First-principles data

Formula, Space group, System, Functional, Remark, Effective mass of electrons [m0]
LiSb3O4Br2, Amm2, "biaxial ε∥ = +1%, (100) plane", DFT (PBEsol), -, 0.54
C18H8O4, P2_1/c, -, revTPSS, -, 2.18
Hg3Pb2S2Te3, Cm, -, BEEF-vdW, -, 0.30
cuprous cyanide (CuCN), P6mm, "biaxial ε∥ = -1.2%, (11-20) plane", DFT (PBEsol), doubtful, 0.28
FrAg2CuSe2, C2/m, -, DFT (PBEsol), doubtful, 0.45
As2S2Se, R3m, "under biaxial strain of +1% in the (0001) plane, other dimensions fixed", r²SCAN+D3(BJ), -, 0.20
CH7P7O4, Pc, -, rev-vdW-DF2, -, 2.58
Ga2Al4P3Sb3, P-4m2, "biaxial ε∥ = -1.2%, (001) plane", PBEsol+D3, doubtful, 0.27